Computed values

crystal & symmetry & method & ratio of bulk modulus to shear modulus & longitudinal sound velocity vL [km/s] & shear sound velocity [km/s] & average acoustic velocity [km/s] & ΘD [K] & minimum lattice contribution to the thermal conductivity [W/(m K)] \\
\hline
CsZn₄(BO₃)(PO₄)₂ & #11 & r²SCAN & 2.96 & 4.32 & 2.09 & 2.34 & 285 & 0.79 \\